a Ga dangling bond (backed by two As and one O) near the interface of Al2O3 on Ga-terminated GaAs(001), 0.8 Å into the GaAs from interface 1, the upper cation-terminated (001) face of GaAs against Al2O3, total charge -1, reaction: Ga-H + H in a bond of the channel → bare Ga + H2
functional: DFT-HSE06
remark: one path at one site in one model; the H2 is bound to the site; an end point may not be fully relaxed; the path dips below its start; not checked against measurements
energy of the initial state relative to the neutral dangling bond alone, H2 in the gas and an electron at the conduction edge of GaAs: -0.50 eV

clean W(110) surface, reaction MoF6 → MoF4* + F* + F*, in-plane cell area 1.13 nm²
functional: optB88-vdW//r²SCAN+rVV10
remark: not checked against measurements
reaction energy (from the separated reactants to the adsorbed products, with the surface annealed): -5.12 eV

vacuum-separated Hf0.5Zr0.5O2 (101) slab containing 8 cation planes and constructed from the non-centrosymmetric orthorhombic structure (space group Pca2_1), polar axis c, Hf and Zr in alternate planes, with 1 × (O replaced by N on the positive face and O replaced by F on the negative face) per 37 Å² cell
functional: PBEsol on r²SCAN+rVV10 geometries
remark: not checked against measurements
surface energy (mean of both faces, relative to the crystal and free HF and NH3 and H2O at 0 K): 1.76 J/m²
energy relative to the bulk monoclinic (P21/c) phase and free HF and NH3 and H2O at 0 K: 561.8 meV per cation
energy of the crystal that it was cut from relative to the bulk monoclinic (P21/c) phase: 55.2 meV per cation
energy change from the bare film (per pair of charges put on the faces, taking up HF and NH3 and giving off H2O, negative if favorable): -0.309 eV
vacuum level at the polarization's positive face minus that at its negative face: -0.62 eV

amorphous In-Zn mixed oxide with a molar In-to-Zn ratio of 1:3, O atom (bonded to 4 Zn; 2.72 Å from the defect) at an O vacancy (charge 0; the missing O was bonded to 1 In and 3 Zn; nearest metals Zn at 1.6 Å, Zn at 1.8 Å, In at 1.9 Å, Zn at 3.1 Å and Zn at 3.2 Å)
functional: DFT-r2SCAN
remark: such values missed their lab check; a learned potential made the glass; it may ionize in a larger cell
quadrupole coupling C_Q of ¹⁷O: -1.42 MHz
field-gradient asymmetry η: 0.74

trimethylgallium (TMG) on pristine In0.5Ga0.5As(110), non-dissociative adsorption, θ = 0.69 nm⁻²
functional: rev-vdW-DF2//r²SCAN+rVV10
remark: the same calculation in r2SCAN+rVV10 missed its lab check; the alloy is an ordered stand-in; at best metastable, as a reacted form is lower in r2SCAN+rVV10
adsorption energy (negative if bound): -0.81 eV

gaseous SiCl2(NMe2)⁻, singlet, anion of: dichloro(dimethylamido)silicon
functional: ωB97X-D3(BJ)
Hirshfeld charge on the Si atom: -0.01 e
least positive Hirshfeld charge on one Cl atom: -0.35 e
most positive Hirshfeld charge on one Cl atom: -0.31 e
Hirshfeld charge on the dimethylamido ligand: -0.33 e

the (110) twin boundary in β-Ga2O3
functional: DFT-PBEsol
remark: from thin grains and few k-points, so it can be tenths of an eV off; a lower structure may exist
theoretical band gap: 2.09 eV

YAuSn (#186), cell and coordinates from the r²SCAN meta-GGA
functional: r²SCAN + SOC + Boltzmann transport with a constant mean free path
remark: the same calculation in r2SCAN missed its lab check; the mean Hall coefficient's sign depends on the scattering that is assumed
ordinary weak-field Hall coefficient at 295 K (negative if electron-like) (field along a): -73.6 ×10⁻¹⁰ m³/C
ordinary weak-field Hall coefficient at 295 K (negative if electron-like) (field along c): 39.6 ×10⁻¹⁰ m³/C
ordinary weak-field Hall coefficient at 295 K (negative if electron-like) (averaged over directions): -35.9 ×10⁻¹⁰ m³/C